First-principles data

| formula | symmetry | system | theory | remark | result |
|---|---|---|---|---|---|
| NiSe | - | (0001)-oriented film, about 8 Å thick, with S for the outermost Se | HSE | - | work function φ 5.46 eV |
| ordered HfTe0.75Se0.25 | C2 | - | LDA | - | theoretical band-gap energy 0.00 eV |
| CSi4 | I4_1/amd | As substitutional on Si (next to 2 C), 1 in 40 | HSE | - | DOS near E_F (about ±0.4 eV) 0.104 states/eV per atom |
| Ti5Se4 | I4/m | N substituting for Se, 1 in 12 | r²SCAN | - | DOS near E_F (about ±0.4 eV) 0.723 states/eV per atom |
| FeRu3CoNi2 | Amm2 | - | r²SCAN | doubtful | calculated density 10.43 g/cm^3; mean NN distance 2.538 Å; cell length a 3.659 Å; b 3.679 Å; c 25.33 Å; average distance between Fe and its 8 nearest neighbours 2.586 Å |
| AgAu2Sn4 | R-3m | (10-11) surface, 3.9 Å film | PET-MAD-S 1.6 (machine-learned potential) | - | surface energy per unit area 0.45 J m⁻² |
| Sn3SiGe | Imm2 | - | r²SCAN | - | formation enthalpy 0.09 eV/atom |
| Cu5Pt6Sb | Immm | (001) surface, 17.8 Å film | GGA-PBEsol | - | surface energy per unit area 2.19 J m⁻² |
| AuLi2Sn2 | I4_1/amd | (001) surface, 4.9 Å film | HSE | - | theoretical band-gap energy 0.00 eV |
| RbVOBr4 | C2 | neutral H interstitial, 28-atom cell, from the pure elements | HSE06+D3(BJ) | doubtful: it includes the strain energy of another functional's geometry | ΔE_f -0.80 eV |
| CuGe2Ta | P4/nmm | neutral B interstitial, 32-atom cell | HSE | - | DOS near E_F (about ±0.4 eV) 0.222 states/eV per atom |
| Al9Mo2Ni | P1 | neutral Mo on the Al site (site 5 of 5), 36-atom cell, from the pure elements | optB86b-vdW | doubtful: it includes the strain energy of another functional's geometry | ΔE_f 0.65 eV |